According to HSE, Mg2HgZnTe4 (P3m1) has an onset of strong absorption (10 per μm) of 3.017 eV, a reflectance at 589 nm of 22.01 %, a refractive index at 589 nm of 2.749, an extinction coefficient at 589 nm of 0.213, a refractive index at 193 nm of 2.038 and an extinction coefficient at 193 nm of 2.289.

According to HSE, NaAgI6 (P-1) (-0.75% biaxial strain in the (001) plane) (remark: doubtful) has a hole mass (harmonic mean over directions) of 0.920 m_e.

According to GGA-PBEsol, Al5P3As2 (C2) has a volume of 21 Å³/atom.

At the PBEsol+SOC level, Li2MnSiSe4 (I-42m) (remark: doubtful) shows a hole mass (harmonic mean over directions) of 0.572 m_e.

At the BEEF-vdW level, Mo4Ag (I4/m) shows a formation energy of 0.4 eV/atom.

According to HSE, Rb6O2ClBr (Cmmm) has a volume of 33 Å³/atom.

At the mBJ level, WO3 (P-421m) (applied [110]–[001] shear of +1.5%) (remark: doubtful) shows a hole mass (harmonic mean over directions) of 1.777 m_e.

According to GGA-PBEsol, Nb5Cr2 (R-3m) has a volume of 16 Å³/atom.

According to r²SCAN, LaCuSbS (R-3m) has a volume of 25 Å³/atom.

According to GGA-PBEsol, Zn3InAlSe6 (R3) has a volume of 24 Å³/atom.

At the GFN1-xTB (tight binding) level, ZrGeSi4N8 (I-4) shows a lowest optical phonon at the zone centre (negative if imaginary) of 82.49 cm⁻¹.

According to rev-vdW-DF2, MgTaAu6 (P4/mmm) has a density of states within about 0.2 eV of the Fermi level of 0.634 states/eV per atom.

According to rVV10, ScSbSe3 (P21/m) (+1.6% biaxial (001) strain at constant perpendicular cell length) has an electron effective mass of 0.63 m_e.

According to MS0, Ga4NAs3 (Cm) (at 2.5 GPa) has a density of states within about 0.2 eV of the Fermi level of 0.031 states/eV per atom.

According to GGA-PBEsol, Mn2ZnC (R-3m) has a volume of 11 Å³/atom.

According to LDA, In2NAs (R3m) has a density of states within about 0.2 eV of the Fermi level of 0.189 states/eV per atom.

According to r²SCAN, CrIr5 (P-62m) has a lattice constant a of 4.710 Å, a lattice constant c of 4.316 Å, a density of 20.28 g/cm³ and a mean distance to the nearest neighbour of 2.662 Å.

According to M06-HF, MgB4 (Pnma) (under biaxial strain of +2.4% in the (100) plane) has a calculated band gap of 3.9 eV.

At the HSE06+D3 level, C6H11AuCl2S3 (P212121) (+1% [001] uniaxial strain) shows a longest distance from H to its first shell of neighbours of 1.095 Å.

At the HSEsol+SOC level, SnTiMoS6 (P3m1) shows a calculated band gap of 0.0 eV.

At the GGA-PBEsol level, LiVTe2 (P63/mmc) (remark: doubtful) shows an electron effective mass of 0.75 m_e.

At the GLLB-SC level, K2CdSnI6 (R3) (under biaxial strain of +1% in the (0001) plane) shows an electron effective mass of 0.37 m_e.

At the HSE12s level, Zn3S2Se (R3m) shows a calculated smallest direct gap of 2.894 eV and a hole mass (harmonic mean over directions) of 0.408 m_e.

According to r2SCAN-L, PdIn2Br4Cl2 (I4/mmm) ([001] axis strained by -1.5%, remaining dimensions unchanged) has an energy relative to the unstrained cell of 1.113 meV/atom and a uniaxial stress, positive in tension of -0.462 GPa.